First-principles data

With DFT (LDA), we obtain for NiAl5 (space group R-3c) a N(E) within ~0.4 eV of EF of 0.447 states/eV per atom.
With SevenNet-0 (machine-learned potential), we obtain for NiFeB₂ (space group Amm2, no. 38) a formation energy of -0.3 eV/atom.
Calculations on IGZO (space group R3m, no. 160) ((0001)-plane biaxial strain: +2.4%, cell clamped out of plane) with DFT-PBEsol yield an E(ε) − E(0) of 14.55 meV atom⁻¹ and an average in-plane normal stress (+ tensile, − compressive) of 8.192 GPa.
With DFT-PBEsol, we obtain for In3GaN4 (space group P3m1) a density of 6.746 g/cm3, a nearest-neighbor distance averaged over all atoms of 2.072 Å, a length of lattice vector a of 3.448 Å, a unit cell dimension c of 11.24 Å and a mean bond length between the N site and its 4 nearest neighbours of 2.111 Å.
With PBE+D2, we obtain for a 2D sheet of indium monoselenide a calculated lowest direct bandgap of 2.045 eV.
With DFT-PBE, we obtain for BeCo2O3 (space group Imm2) (-3% biaxial strain in the (001) plane) (remark: doubtful) an average in-plane normal stress (+ tensile, − compressive) of -3.944 GPa.
Calculations on GeSSe (space group P3̄m1, no. 164) with rVV10 yield a N(E) within ~0.2 eV of EF of 0.254 states/eV per atom.
Calculations on ZrSiGe2 (space group P3m1) with PET-OMat-S (machine-learned potential) yield a formation energy of 0.3 eV/atom.
Calculations on TiMoN (space group I-4m2) (+1% uniaxial strain along [001]) with RPBE yield a N(E) within ~0.2 eV of EF of 0.571 states/eV per atom.
With revPBE, we obtain for δ-titanium nitride (under uniaxial strain of +0.75% in the [111] direction) a N(E) within ~0.2 eV of EF of 0.410 states/eV per atom and an average Fermi velocity of 7.179 10⁵ m/s.
Calculations on InAl2BAs4 (space group R3m) with r2SCAN+D3(BJ)-ATM yield an atomic volume of 22 Å3/atom.
In experiments on Al (Fm-3m) at ambient pressure, the band gap is 0 eV (a metal, no gap). Calculations on fcc aluminum (at 6 GPa) with DFT-PBE yield a calculated bandgap of 0.0 eV.